Calculated properties

Task: estimate the HSE06-D3//r2SCAN+rVV10 result for HfF4 on amorphous SiO2 with 4.1 Si-CH3 groups/nm² (non-dissociative adsorption, θ = 0.69 nm⁻²) (remark: not checked against measurements; one small patch, and a learned potential made the glass).
Answer: binding energy to the surface (negative if bound) -0.93 eV

Task: estimate the HSE06//r2SCAN+rVV10 result for the reaction 1/2 O2(g) → O(surface) on Cl/Si0.5Ge0.5(100)-(2×1) (one Cl per dimer atom) + 6.5 O(ads) per nm² (1.23 nm^2 surface supercell) (remark: r2SCAN+rVV10 missed its lab check on metals; a rebuilt layer, which a real surface needn't reach; one random arrangement of the alloy).
Answer: average reaction energy from zero to this coverage -3.67 eV and mean ΔE_rxn from 3.3 nm⁻² up to this coverage -3.72 eV